Computed values

compound	case	theory	remark	log10(k_d/s⁻¹) for desorption at 200 °C	log10(k_d/s⁻¹) for desorption at 300 °C	log10(k_d/s⁻¹) for desorption at 400 °C
SiCl2I2 adsorbate on the Co/Si-terminated CoSi(100) facet	-	detailed balance with unit sticking on r²SCAN+rVV10//rev-vdW-DF2	the same calculation in rev-vdW-DF2 missed its lab check on binding energies; an adsorbed state has a lower form, perhaps behind a barrier; the slab's lower magnetic state isn't used	1.1	3.8	5.7
CH3CH2CHCH2 adsorbed on the Rh(211) surface	-	detailed balance with unit sticking on optB88-vdW//rev-vdW-DF2	the same calculation in rev-vdW-DF2 missed its lab check on binding energies	-0.7	2.5	4.7
NbI3(ads) on NbSi2(10-12) with Si termination	-	detailed balance with unit sticking on r²SCAN+rVV10//rev-vdW-DF2	the same calculation in rev-vdW-DF2 missed its lab check on binding energies; the surface itself rearranges	-34.6	-25.2	-18.7
cyclo-CH(CH2CH3)CH2CH2CH2CH2 adsorption structure on Co(0001)	-	detailed balance with unit sticking on rev-vdW-DF2	this method missed its lab check on binding energies	9.2	10.4	11.3
CpH adsorbed on Si-terminated NiSi2(111)	-	detailed balance with unit sticking on r²SCAN+rVV10//rev-vdW-DF2	the same calculation in rev-vdW-DF2 missed its lab check on binding energies	1.5	4.4	6.4
atomic I adsorbed on Si/Ti-terminated C54-TiSi2(131) (axes a < b < c)	-	detailed balance with unit sticking on rev-vdW-DF2	this method missed its lab check on binding energies	-19.7	-13.8	-9.7
adsorbed Mo(CO)6 on silicon-terminated MoSi2(10-11) (hexagonal polymorph)	-	detailed balance with unit sticking on rev-vdW-DF2	this method missed its lab check on binding energies	12.8	13.3	13.7
CH2CCH2 adsorbed on the Ir(111) surface	-	detailed balance with unit sticking on r²SCAN+rVV10//rev-vdW-DF2	the same calculation in rev-vdW-DF2 missed its lab check on binding energies	-13.5	-8.1	-4.3
H2O2 adsorbed on the Cu(111) surface	-	detailed balance with unit sticking on r²SCAN+rVV10//rev-vdW-DF2	the same calculation in rev-vdW-DF2 missed its lab check on binding energies	9.7	10.6	11.2
SiHF3 adsorbed on Si/Ti-terminated Ti5Si3(0001)	-	detailed balance with unit sticking on r²SCAN+rVV10//rev-vdW-DF2	the same calculation in rev-vdW-DF2 missed its lab check on binding energies; run without spin, with rev-vdW-DF2's change with spin added; the program warned about an electronic state	-4.9	-1.1	1.6
AlCp adsorbed on Al-terminated θ-CuAl2(001)	-	detailed balance with unit sticking on rev-vdW-DF2	this method missed its lab check on binding energies	2.9	5.1	6.6
C2H4 adsorbed on Si-terminated TiSi(210) (axes b < c < a)	-	detailed balance with unit sticking on optB88-vdW//rev-vdW-DF2	the same calculation in rev-vdW-DF2 missed its lab check on binding energies	9.2	10.5	11.4
SiI3N(CH3)2 adsorbed on Si-terminated ZrSi2(021) (axes c < a < b)	-	detailed balance with unit sticking on rev-vdW-DF2	this method missed its lab check on binding energies; some starts fell apart, so it may be short-lived	7.5	9.3	10.5
SiH3OCH3(ads) on TaSi2(10-12) with Si termination	-	detailed balance with unit sticking on r²SCAN+rVV10//rev-vdW-DF2	the same calculation in rev-vdW-DF2 missed its lab check on binding energies	4.0	6.3	7.9
CH3NCH2 adsorbed on Al-terminated γ-TiAl(110)	-	detailed balance with unit sticking on r²SCAN+rVV10//rev-vdW-DF2	the same calculation in rev-vdW-DF2 missed its lab check on binding energies; the slab's lower magnetic state isn't used	1.0	3.9	6.0
Al(CH3)3 adsorbed on Mo(111)	-	detailed balance with unit sticking on optB88-vdW//rev-vdW-DF2	the same calculation in rev-vdW-DF2 missed its lab check on binding energies; some starts fell apart, so it may be short-lived	-11.6	-6.2	-2.5
1,3-cyclohexadiene molecule adsorbed on the (111) surface of nickel	chd: 1,3-cyclohexadiene	detailed balance with unit sticking on optB88-vdW//rev-vdW-DF2	the same calculation in rev-vdW-DF2 missed its lab check on binding energies	-0.4	2.7	4.9
SiF2I2 adsorbed on Si-terminated MnP-type RhSi(011) (axes b < a < c)	-	detailed balance with unit sticking on rev-vdW-DF2	this method missed its lab check on binding energies	10.1	11.2	11.9
cyclo[CH2CH2CH2CH2CH2](ads) on Mo3Si(110), Si-terminated	-	detailed balance with unit sticking on optB88-vdW//rev-vdW-DF2	the same calculation in rev-vdW-DF2 missed its lab check on binding energies	10.3	11.3	11.9
Al-terminated Al3Ti(110) slab carrying adsorbed Al(CH3CH(CH2)CH3)Br2	-	detailed balance with unit sticking on optB88-vdW//rev-vdW-DF2	the same calculation in rev-vdW-DF2 missed its lab check on binding energies	-2.9	0.7	3.2
CH3CHO adsorbed on the Ru(0001) surface	-	detailed balance with unit sticking on rev-vdW-DF2	this method missed its lab check on binding energies	5.4	7.5	9.0
atomic Cl adsorbed on Ni-terminated δ-Ni2Si(100) (axes b < a < c)	-	detailed balance with unit sticking on RPBE//rev-vdW-DF2	the same calculation in rev-vdW-DF2 missed its lab check on binding energies	-18.0	-12.4	-8.4
Ru(acac)3 adsorbed on Ru/Si-terminated CsCl-type RuSi(110)	acac: acetylacetonate	detailed balance with unit sticking on optB88-vdW//rev-vdW-DF2	the same calculation in rev-vdW-DF2 missed its lab check on binding energies	9.3	11.7	13.4
AlHF2 adsorbate on the Al/Ni-terminated NiAl(110) facet	-	detailed balance with unit sticking on optB88-vdW//rev-vdW-DF2	the same calculation in rev-vdW-DF2 missed its lab check on binding energies	-1.9	1.3	3.6
Ni(iPr-amd)2 adsorbed on Ni/Si-terminated NiSi(111)	iPr-amd: N,N'-diisopropylacetamidinate	detailed balance with unit sticking on rev-vdW-DF2	this method missed its lab check on binding energies	-15.7	-9.2	-4.6
SiO adsorbate on the Al/Sc-terminated Al3Sc(111) facet	-	detailed balance with unit sticking on rev-vdW-DF2	this method missed its lab check on binding energies	-11.0	-6.3	-3.0
adsorbed Al(iPr-MeAMD)(C2H5)2 on CoAl(110) with both Al and Co in the top layer	iPr-amd: N,N'-diisopropylacetamidinate	detailed balance with unit sticking on optB88-vdW//rev-vdW-DF2	the same calculation in rev-vdW-DF2 missed its lab check on binding energies; some starts fell apart, so it may be short-lived	5.8	8.5	10.4
cyclo[CH2CH2CH2CH2CHCH]/tetragonal WSi2(112) (Si-terminated)	-	detailed balance with unit sticking on rev-vdW-DF2	this method missed its lab check on binding energies	4.3	6.7	8.3
MoCl5 adsorbed on the Mo/N-terminated (001) surface of β-Mo2N	-	detailed balance with unit sticking on r²SCAN+rVV10//rev-vdW-DF2	the same calculation in rev-vdW-DF2 missed its lab check on binding energies; may include the slab's own magnetism	-60.2	-46.4	-36.7
H2 adsorbed on the W(110) surface	-	detailed balance with unit sticking on rev-vdW-DF2	this method missed its lab check on binding energies	10.3	11.0	11.5
NH3(ads) on RuAl(100) with Al termination	-	detailed balance with unit sticking on rev-vdW-DF2	this method missed its lab check on binding energies	6.5	8.0	9.0
RhF5 adsorbate on the Al/Rh-terminated RhAl(110) facet	-	detailed balance with unit sticking on rev-vdW-DF2	this method missed its lab check on binding energies	-59.2	-46.0	-36.8